According to PET-OMAD-S (machine-learned potential), SnInAgTi [Pmmm, No. 47] has a formation energy from the elements of -0.16 eV/atom.

According to r2SCAN+rVV10, Co4Cu3Ge2 [P-3m1, No. 164] has a formation energy from the elements of 0.06 eV/atom.

According to hybrid DFT (HSE06), TaPbF6 [R-3, No. 148] has a formation energy from the elements of -2.85 eV/atom.

According to PET-OMat-S (machine-learned potential), La2Ir2Zn [Immm] has a formation energy from the elements of -0.68 eV/atom.